DFT results

Q: What does PBEsol on HSE06 geometries give for Ga-site Sb in wurtzite GaN (charge +1, spin 1/2, about C3v symmetry, nucleus: Ga with 4 N at 1.93 to 1.97 Å, 5.16 Å from the atom with the most spin, mean of 3 alike) (remark: the isotropic part lacks core polarization)?
A: The isotropic ⁶⁹Ga hyperfine coupling a is 9.39 MHz and the axial ⁶⁹Ga hyperfine coupling b (A∥ = a + 2b) is 2.27 MHz.